Computed values

[DFT (PBEsol)] manganese monotelluride (MnTe) (No. 194), uniaxial strain ε = +1% along [112̄0] (remark: not the ground state; doubtful): net moment = 1.86 μB/atom
[RPBE] Hf₄Ir₇Co (No. 12): density of states within about 0.4 eV of the Fermi level = 0.995 states/eV per atom
[PBE+D3(BJ)] SbGaSe₂Te (No. 8), uniaxial strain ε = +3.6% along [001]: volume = 25.6 Å³/atom
[GLLB-SC] aluminum orthoniobate (AlNbO₄) (No. 115): hole mass (harmonic mean over directions) = 1.164 m_e
[DFT (PBEsol)] WMo2N3 (P63/mmc): density of states within about 0.4 eV of the Fermi level = 0.453 states/eV per atom, energy relative to the P-3m1 order = -0.275 meV/atom
[B3LYP] AlTlS₂ (No. 194), using the ScTlS₂ cell parameters: calculated smallest direct gap = 2.691 eV
[DFT (PBE)] MgZrF6 (Fm-3m), at 20 GPa: calculated band gap = 7.43 eV
[SCAN] Ru₆Ge₂Si (No. 174), using the Pd₆Ge₂Si cell parameters: density of states within about 0.2 eV of the Fermi level = 0.914 states/eV per atom, spin polarisation near the Fermi level = -44.72 %, largest spin moment on one atom = 0.767 μB
[MACE-MPA-0 (machine-learned potential)] Sr₂PtO₂S₂ (No. 44) (remark: without LO-TO splitting): top optical phonon = 584 cm-1
[DFT (PBEsol)] HfTa3O8 (Pmmm), -4.5% uniaxial strain along [010]: density of states within about 0.4 eV of the Fermi level = 0.444 states/eV per atom, energy relative to the unstrained cell = 30.04 meV/atom, uniaxial stress, positive in tension = -17.73 GPa
[CHGNet 0.3.0 (machine-learned potential)] ScAl3C3 (P63/mmc), +0.5% uniaxial strain along [0001] (remark: without LO-TO splitting): top optical phonon = 689 cm-1
[revPBE] K₃CrF₇ (No. 127): largest spin moment on one atom = 1.850 μB
[HSE06 hybrid DFT] AuBiNF (No. 156): calculated band gap = 1.32 eV
[HSE06 hybrid DFT] Sc4In3YN8 (Pm), +0.8% biaxial strain in the (001) plane: calculated band gap = 2.09 eV
[PBE0] HfGeSi₂O₈ (No. 119), (001) plane strained biaxially by -1%: calculated smallest direct gap = 4.123 eV
[DFT (PBEsol)] Co₂Cu (No. 139): density of states within about 0.2 eV of the Fermi level = 1.334 states/eV per atom, mean Fermi velocity = 2.496 10⁵ m/s, spin polarisation near the Fermi level = -79.27 %, largest spin moment on one atom = 1.689 μB